{"formula": "CaPd4O8", "sg": "R-3m", "xc": "LDA", "remark": "doubtful: the average over energy may be far from the value at the Fermi level itself, and can even change the other way", "D(E) averaged from about 0.4 eV below to about 0.4 eV above EF [states/eV per atom]": 0.749}
{"formula": "triclinic Co9AgCu2 intermetallic", "sg": "P-1, triclinic", "xc": "EAM (force field)", "volume per atom [Å3/atom]": 11.8}
{"formula": "tetragonal Ti2MnPt2CuGa2", "sg": "P-4m2, tetragonal", "xc": "PBEsol", "volume per atom [Å3/atom]": 13.8}
{"formula": "cubic nickel platinum silicide (NiPt3Si8)", "sg": "Pm-3m, cubic", "case": "+1.2% biaxial strain parallel to (110)", "xc": "AM05", "D(E) averaged from about 0.4 eV below to about 0.4 eV above EF [states/eV per atom]": 0.321, "average in-plane stress (tensile positive) [GPa]": 1.581}
{"formula": "Ag2Cu5", "sg": "I4/mmm", "case": "started as I4/mmm", "xc": "EAM (force field)", "remark": "without LO-TO splitting", "highest Γ-point phonon frequency [1/cm]": 248}
{"formula": "Ru4Pd4Ni", "sg": "I4/mmm", "case": "+1% uniaxial strain along [001]", "xc": "LDA (VWN)", "D(E) averaged from about 0.2 eV below to about 0.2 eV above EF [states/eV per atom]": 1.469}
{"formula": "cubic VCu3 intermetallic", "sg": "Pm-3m, cubic", "xc": "LDA", "bulk modulus K [GPa]": 171}
{"formula": "dolomite CaMgC2O6", "sg": "R-3", "xc": "MS1", "electron effective mass [m_e]": 2.15}
{"formula": "trigonal Ti2NbS3Te3", "sg": "P3m1, trigonal", "xc": "r2SCAN+D3(BJ)", "heat of formation [eV atom⁻¹]": -1.06}
{"formula": "tetragonal platinum lead phosphide (Pt5PbP)", "sg": "P4/mmm, tetragonal", "xc": "HSE06", "volume per atom [Å3/atom]": 16.3}
{"formula": "monoclinic iron gallium silicide (Fe4Ga5Si3)", "sg": "C2, monoclinic", "xc": "PBEsol", "avg. NN distance at the Ga site (3 neighbors) [angstrom]": 2.381}
{"formula": "rhombohedral Cd7STe6", "sg": "R3m, rhombohedral", "xc": "Stillinger-Weber (force field)", "volume per atom [Å3/atom]": 32.6}
{"formula": "hexagonal UAu2 intermetallic", "sg": "P6/mmm, hexagonal", "xc": "PET-OMat-S (machine-learned potential)", "remark": "not the ground state", "lowest ω_opt(Γ) (< 0 if imaginary) [1/cm]": 61.17}
{"formula": "rhombohedral GaBP2", "sg": "R3m, rhombohedral", "case": "cell parameters taken from GaBAs2", "xc": "HSE06", "calculated minimum vertical band gap [eV]": 1.576}
{"formula": "triclinic C16H22O8", "sg": "P-1, triclinic", "case": "2 GPa", "xc": "r2SCAN", "harmonic average of the effective mass of holes over crystal directions [m_e]": 2.177}
{"formula": "orthorhombic vanadium gold carbide (V5AuC2)", "sg": "Immm, orthorhombic", "xc": "BEEF-vdW", "calculated energy band gap [eV]": 0.00}
{"formula": "orthorhombic In2Fe2SbTe3", "sg": "Imm2, orthorhombic", "xc": "PBEsol", "volume per atom [Å3/atom]": 24.1}
{"formula": "tetragonal Nb2Al intermetallic", "sg": "I4/mmm, tetragonal", "xc": "OFR2", "heat of formation [eV atom⁻¹]": -0.18}
{"formula": "orthorhombic Ta5CoRu5Pt intermetallic", "sg": "Imm2, orthorhombic", "xc": "HISS", "calculated energy band gap [eV]": 0.00}
{"formula": "Hf2NbSe6", "sg": "C2/m", "xc": "rev-vdW-DF2", "heat of formation [eV atom⁻¹]": -1.14}
{"formula": "Co2Pd8Ga", "sg": "C2/m", "xc": "PET-OMat-S (machine-learned potential)", "Voigt–Reuss–Hill shear modulus [GPa]": 50.22, "Hill Young's modulus EH [GPa]": 135.4, "Poisson's ratio from the Hill-averaged bulk and shear moduli": 0.348, "longitudinal wave speed cL in a polycrystal [km/s]": 4.469, "aggregate shear-wave velocity VS [km/s]": 2.157, "elastic Debye temperature θD [K]": 295.8}
{"formula": "monoclinic NiN4H6O4", "sg": "C2/m, monoclinic", "xc": "rev-vdW-DF2", "electron effective mass [m_e]": 2.35}
{"formula": "tetragonal tantalum oxide (Ta2O5)", "sg": "I4/mmm, tetragonal", "xc": "r2SCAN", "density [g/cm3]": 7.403, "average nearest-neighbor distance [angstrom]": 1.861, "unit cell dimension a [angstrom]": 20.41, "lattice parameter c [angstrom]": 3.808, "average Ta-site bond length (first coordination sphere) [angstrom]": 1.982, "measured": "Ta2O5 (α, orthorhombic (low)): density 8.3 g/cm³"}
{"formula": "hexagonal VRu3 intermetallic", "sg": "P63/mmc, hexagonal", "xc": "PBEsol", "D(E) averaged from about 0.2 eV below to about 0.2 eV above EF [states/eV per atom]": 1.355}